Simulation summary

Crystal	Case	Method	Remark	net Bader charge of the carbon atom in the ground state [e]
amorphous HfO2 with 6.7 F per nm²	C atom (bonded to O and 2 C; one of 2 alike) of intact adsorbed acetylacetone (enol), coverage 0.84 per nm²	r²SCAN on r²SCAN+rVV10 geometries	one small patch, and a learned potential made the glass; the surface is metastable, as it has a lower form	0.48